Computed values

Formula	Space group	Case	Theory	Remark	¹¹⁵In isotropic hyperfine constant [MHz]	Anisotropic ¹¹⁵In hyperfine interaction constant b (A∥ = a + 2b) [MHz]
bixbyite indium(III) oxide	Ia-3	Zn_{In}–F_{i} pair, charge -1, spin 1/2, on the In site with 6 O at a mean 2.18 Å, about C1 symmetry, nucleus: In with 1 F at 2.15 Å and 6 O at 2.15 to 2.28 Å, 2.2 Å from the atom with the most spin	PBEsol on HSE06 geometries	the isotropic part lacks core polarization	-76.0	0.74